DFT results

* Ru(0001) fully covered with fcc-site H, C atom (in C9H24NO3Si, which has no bond to the surface; bonded to 2 H, O and C; 3.9 Å above the adsorbate-free surface's top heavy atom) of reacted (3-aminopropyl)triethoxysilane (turned into C9H24NO3Si (with H from the slab, with no bond to the surface)), adsorbed at an areal density of 0.63/nm²: r²SCAN+rVV10 (remark: other products may be lower) r(C-H) 1.10 angstrom, r(C-O) 1.44 angstrom, d(C–C) 1.51 angstrom
* Ti in place of one Si atom in the top plane of the Si-terminated hexagonal MoSi2(10-11) surface: rev-vdW-DF2 perpendicular height of titanium measured from the outermost atoms of the clean surface 0.03 angstrom, off-centre displacement of the titanium atom 0.08 angstrom, Ti–Si NN distance 2.63 angstrom, Ti–Mo NN distance 2.64 angstrom, AIM atomic charge q_Ti 1.03 e, Δr$_{max}$ (host atoms) 0.21 angstrom
* isolated neutral Br–Kr atom pair, Br → Kr (at rest), vs. E$_{lab}$, classical scattering on the repulsive part of V(r), lowest state found: scalar-relativistic r²SCAN (remark: not checked against measurements) nuclear stopping power per unit atomic number density at 195 eV 464 eV Å², nuclear stopping power per unit atomic number density at 586 eV 830 eV Å², nuclear stopping power per unit atomic number density at 1954 eV 1440 eV Å², nuclear stopping power per unit atomic number density at 5861 eV 2270 eV Å²
* the gas-phase dissociative electron attachment e⁻ + GaFBr → GaBr⁻ + F: CCSD(T)//ωB97X-D3(BJ) (remark: not checked against measurements) 0 K thermochemical threshold energy 2.82 eV
* diamond cubic Si, Al-Cr pair (Al$_\text{Si}$–Cr$_\text{i}$), charge 0, spin 5/2, about C3v symmetry, nucleus: Si with 4 Si at 2.35 to 2.36 Å, 4.56 Å from the atom with the most spin, mean of 3 alike: HSE06 hybrid DFT integrated spin magnetization in the atom's Voronoi volume 0.009 electrons, s-orbital spin population in the atom's PAW sphere 0.002 electrons, p contribution to the site's PAW-sphere spin magnetisation 0.001 electrons, d-orbital spin population in the atom's PAW sphere 0.001 electrons
* monoclinic HfO$_{2}$ (#14), Ta interstitial (Ta$_\text{i}$), net magnetization 0 μB (q = +5), 1 μB (q = +4): HISS (remark: the same atoms are lower as another defect; an unsure charge correction; the host also self-traps holes; such barriers missed their lab check, and real ones can be far lower) classical thermal barrier for hole capture from the 1D configuration-coordinate model, starting charge state +4 0.78 eV, Marcus-theory energy barrier to hole capture, initial charge +4 0.69 eV
* amorphous In-Ga-Zn oxide (In:Ga:Zn = 5:1:6), Zn atom (bonded to 4 O; 3.60 Å from the defect) at an O vacancy holding one H (charge -1; as H on metal; the missing O was bonded to 1 In, 1 Ga and 1 Zn; nearest metals Ga at 1.8 Å, Zn at 2.1 Å, In at 2.7 Å, In at 3.0 Å and Zn at 3.0 Å): r2SCAN meta-GGA (remark: such values missed their lab check; a learned potential made the glass; it may ionize in a larger cell; metals trap two of the electrons, and in HSE06 such forms are almost never as stable as charge +1; includes a lasting rearrangement of the glass) nuclear quadrupole coupling constant C_Q of ⁶⁷Zn 25.3 MHz, asymmetry parameter of the nuclear quadrupole interaction 0.81
* clean W(100) surface, one impact of a neutral 15 eV He atom, θ = 0° from the surface normal, impact parameters b$_{1}$ = 1.81 Å and b$_{2}$ = 1.89 Å (both top-layer W), T$_{slab}$ = 0 K, depth = 0 at the topmost host atom, negative above: r²SCAN molecular dynamics (remark: one trajectory, not a mean) E$_{kin}$,proj(t = 16.3 fs) 6.98 eV, E$_{kin}$,proj(t = 19.9 fs) 7.33 eV, E$_{kin}$,proj(t = 46.5 fs) 1.98 eV, E$_{kin}$,proj(t = 56.4 fs) 1.42 eV, E$_{kin}$,proj(t = 124.6 fs) 2.67 eV, E$_{kin}$,proj(t = 195.7 fs) 2.13 eV
* N$_{2}$H$_{4}$* + F* → NH$_{2}$NH* + HF* on Ir(211): RPBE//rev-vdW-DF2 (remark: the top lies below the separated reactants or products) activation energy relative to the separately adsorbed reactants 0.25 eV
* elementary step CH$_{2}$* → CH* + H* on the Si-terminated (210) surface of TiSi (cell with b < c < a): optB88-vdW//rev-vdW-DF2 (remark: the same calculation in rev-vdW-DF2 missed its lab check) energy barrier for the surface reaction from the adsorbed initial state 1.01 eV
* amorphous indium gallium zinc oxide with an atomic ratio of In:Ga:Zn = 3:1:2, O atom (bonded to 2 In and 1 Ga; 3.78 Å from the defect) at an O vacancy holding one H (charge +1; as H on metal; the missing O was bonded to 2 In and 2 Zn; nearest metals Zn at 1.9 Å, In at 2.1 Å, In at 2.9 Å, Zn at 3.1 Å and Ga at 3.1 Å): r2SCAN meta-GGA (remark: not checked against measurements; a learned potential made the glass; without the cell's charged background, about 0.2 eV higher per unit of positive charge; with the core hole its sign may differ) initial-state chemical shift of the O 1s binding energy from its mean in the defect-free film -0.02 eV, ΔE$_{B}$(O 1s, initial state) with respect to the same site in the defect-free cell -0.04 eV
* alpha-Al2O3 (R-3c), vacancy of Al, net spin 1 μB at charge -2 and 0 μB at charge -3: DD-r²SCAN ΔQ (-2/-3) 1.62 amu^½ Å, largest shift in atomic position between the relaxed -2 and -3 charge states 0.19 angstrom
* amorphous InGaZnO4 (cooled at 3 K/ps), O atom (bonded to 2 In, 1 Ga and 1 Zn; to 1 In, 1 Ga and 1 Zn without the defect; 2.49 Å from the defect) at interstitial H (charge -1; as H on metal; nearest metals Ga at 1.6 Å, Zn at 2.0 Å, Zn at 2.4 Å, Ga at 3.1 Å and Zn at 3.1 Å): r2SCAN meta-GGA (remark: such values missed their lab check; a learned potential made the glass; usually not the lowest form at this charge) ¹⁷O quadrupole coupling C_Q (eQV_zz/h) 1.70 MHz, asymmetry parameter of the nuclear quadrupole interaction 0.64
* gas-phase ligand-exchange reaction InF$_{3}$ + BH$_{3}$ → InHF$_{2}$ + BH$_{2}$F: transition-state theory with Eckart tunneling on CCSD(T)//ωB97X-D3(BJ) (remark: not checked against measurements; in ωB97M-V at 300 °C it's limited by collisions, so only an upper bound; overstated, as the saddle lies below the reactants; its basis overbinds saddles with such heavy atoms, so the barrier is probably too low) common logarithm of the high-pressure limiting rate coefficient in cm³ molecule⁻¹ s⁻¹ at 100 °C -9.2, common logarithm of the high-pressure limiting rate coefficient in cm³ molecule⁻¹ s⁻¹ at 200 °C -9.2, common logarithm of the high-pressure limiting rate coefficient in cm³ molecule⁻¹ s⁻¹ at 300 °C -9.1, common logarithm of the high-pressure limiting rate coefficient in cm³ molecule⁻¹ s⁻¹ at 400 °C -9.1
* NiCl(ads) + H(ads) → Ni(ads) + HCl(ads) on Si-terminated NiSi$_{2}$(111): r²SCAN+rVV10//rev-vdW-DF2 (remark: the same calculation in rev-vdW-DF2 missed its lab check; the path may rise further; only an estimate, as no saddle converged; the top lies below the separated reactants or products) activation energy relative to the separately adsorbed reactants 1.33 eV
* amorphous TiO2 with 4.1 OH per nm², bis(cyclopentadienyl)dimethylhafnium adsorbed, 1.46 nm² cell: r²SCAN+rVV10 (remark: one patch of a glass that a learned potential made) minimum interatomic distance between C of the adsorbed molecule and H of the substrate surface 2.31 angstrom, Bader net charge of the adsorbate 0.05 e
* 4H-SiC, B-N pair (B$_\text{C}$–N$_\text{C}$), 4H polytype, charge +1, spin 1/2, on the hexagonal site of C and the quasi-cubic site of C, about C1 symmetry, nucleus: Si with 3 C at 1.89 to 1.90 Å and 1 B at 1.92 Å, 1.92 Å from the atom with the most spin: DD-PBE0 on HSE06 geometries integrated spin magnetization in the atom's Voronoi volume 0.004 electrons
* Ru(C$_{5}$H$_{5}$)(CO)$_{2}$Cl in the solid state, crystal of discrete molecules packed in P21/c, 4 f.u. in the primitive cell: PBE0-D4//rev-vdW-DF2 (remark: the same calculation in rev-vdW-DF2 missed its lab check on differences between like compounds) static energy of sublimation ΔE$_{sub}$, phonons and molecular vibrations excluded 97.0 kJ/mol, sublimation enthalpy ΔH$_{sub}$ at 298 K 91.5 kJ/mol, change in D4 dispersion energy on sublimation (static, gas minus crystal) 74.5 kJ/mol
* reaction 5/4 [Al(N(CH3)2)3]2(g) + NiCp(NO)(g) + 1/10 H2(g) → NiAl(s) + 1/2 Al(N(CH3)2)3(g) + AlCp(g) + 3/5 HN(CH3)2(g) + 27/5 CH3NCH2(g) + NH3(g) + H2O(g): ωB97M(2) with measured sublimation enthalpies and rev-vdW-DF2's formation energy of the solid (remark: the same calculation in ωB97M-V missed its lab check) reaction enthalpy at 298 K 6.94 eV
* •Ge≡Ge3 defect near the Al$_{2}$O$_{3}$/Ge(001) interface, bottom interface Ge(001)/Al$_{2}$O$_{3}$, no. 2, 0.5 Å on the Ge side: HSE06 hybrid DFT (remark: one site in one model; this method failed its lab check on Si and SiC) E$_{t}$ − E$_{v}$ (0/-1), Ge 0.07 eV
* an isolated pair of neutral Kr and Hf atoms, lowest electronic state found, positive if the Hf end is positive: scalar-relativistic r²SCAN net electric dipole at a pair distance of 0.8 Å -3.48 D, net electric dipole at a pair distance of 0.9 Å -2.58 D, net electric dipole at a pair distance of 1 Å -1.80 D, net electric dipole at a pair distance of 1.1 Å -1.74 D, net electric dipole at a pair distance of 1.2 Å -0.64 D, net electric dipole at a pair distance of 1.3 Å -0.32 D
* the second intermediate in the aqueous cleavage of the Sn-O bond of Sn(OH)3-OSn(OH)2CH3 (a cluster model of a tin-oxo resist) by HF, 3 further explicit waters, etchant at 1 mol/L, a path on which the metal first binds the new group; at this point: with the bond whole and a new group other than water on the metal: B3LYP-D4/C-PCM Sn–O distance to the leaving group 2.198 angstrom, Sn–F bond distance (new bond) 2.016 angstrom, angle subtended at the central atom by the added group and the leaving group 171 °
* Si adatom on free-standing monolayer 2H-WS$_{2}$: HSE06 hybrid DFT q at E$_{F}$ = E$_{VBM}$ + E$_{g}$/2 0.00 e, q$_{max}$ (stable charge states) 2 e, minimum stable charge state 0.00 e
* reaction SiN(CH3)2* → N(CH3)2* + Si* on Si-terminated tetragonal WSi2(112): RPBE//rev-vdW-DF2 (remark: not checked against measurements) ΔE$_{rxn}$ (species adsorbed separately) -0.64 eV
* the reaction Mo(EtCp)* + H* → Mo* + EtCpH* on Mo(110), EtCpH: 1-ethylcyclopentadiene: optB88-vdW//rev-vdW-DF2 (remark: the same calculation in rev-vdW-DF2 missed its lab check; the saddle is only one stage's, and another may be higher; DFT didn't follow the whole path) activation energy relative to the separately adsorbed reactants 1.74 eV
* the reaction AlH3(N(CH3)3)* → AlH3* + N(CH3)3* on Al-terminated θ-CuAl2(001) precovered with 1.1 dmap per nm², 1.83 nm² cell, dmap: 1-dimethylamino-2-propoxide: harmonic transition-state theory on RPBE//rev-vdW-DF2 (remark: the surface itself rearranges; no saddle was found on the path; may be too fast, as any rise to the separated fragments isn't counted) log10 of the forward rate constant in s⁻¹ at 200 °C 8.6, log10 of the forward rate constant in s⁻¹ at 300 °C 9.8, log10 of the forward rate constant in s⁻¹ at 400 °C 10.6, log10 of the unblocked reaction probability per gas-surface encounter at 300 °C (no blocking by the layer) -1.2
* beta-Si$_{3}$N$_{4}$ (#176), N-site As (As$_\text{N}$), 6h lattice site, first shell of 3 Si atoms, mean neighbour separation 1.74 Å: DD-RSH-CAM (remark: this charge state isn't settled) shortest As–N bond length, q = +4 2.09 angstrom, arsenic displacement from the lattice site in the +4 charge state 1.63 angstrom, shortest As–N bond length, q = +3 2.30 angstrom, arsenic displacement from the lattice site in the +3 charge state 1.41 angstrom, shortest As–Si bond length, q = +2 2.30 angstrom, arsenic displacement from the lattice site in the +2 charge state 1.24 angstrom
* β-Ga$_{2}$O$_{3}$ (#12), O-site N (N$_\text{O}$), net charge +1, at the O lattice position having 3 Ga atoms 1.84 to 1.94 Å away: r2SCAN meta-GGA ⟨q$_{Bader}$⟩ over 4 O atoms at 3.1 Å from the defect centre -1.29 e, q$_{Bader}$(Ga) for one atom 3.1 Å from the defect center 1.98 e, ⟨q$_{Bader}$⟩ over 2 O atoms at 4.5 Å from the defect centre -1.29 e
* amorphous SiCN:H with a hydrogen content of 21 at.% (simulation cell Si$_{46}$N$_{32}$C$_{26}$H$_{28}$), reaction Si-H + NH3 → Si-NH2 + H2 of one molecule with one Si-H bond, at one 1.49 Å bond picked for a low transition state, with the attacked Si bonded to 1 H and 3 N, and the leaving H to 1 Si, before the molecule comes: r²SCAN+rVV10 (remark: the glass is a bond-switching model) atoms-in-molecules (AIM) charge on the Si undergoing attack 2.97 e, QTAIM charge of the leaving H atom -0.67 e
* substitutional P on one Si site 0.4 Å below the Si-terminated ZrSi$_{2}$(021) surface, axes c < a < b: rev-vdW-DF2 perpendicular height of phosphorus measured from the outermost atoms of the clean surface -0.49 angstrom, off-centre displacement of the phosphorus atom 0.08 angstrom, P–Si NN distance 2.44 angstrom, P–Zr NN distance 2.72 angstrom, AIM atomic charge q_P -1.05 e, Δr$_{max}$ (host atoms) 0.07 angstrom
* the reaction Ta(N(CH3)2)(NH2)* + H* → Ta(NH2)* + HN(CH3)2* on N-terminated ε-TaN(10-11): r²SCAN+rVV10//rev-vdW-DF2 (remark: this method puts whole depositions too far uphill) ΔE$_{rxn}$ (species adsorbed separately) 1.07 eV
* extra Ca atom in H-free amorphous silicon oxycarbide with 9% C, +2 charge state, Fermi level at the middle of the gap, averaged over supercells using the most stable site in each: HSE06 on r²SCAN geometries (remark: not checked against measurements; the glass is a bond-switching model) formation energy with μ_Ca set to the energy of an isolated Ca atom -3.89 eV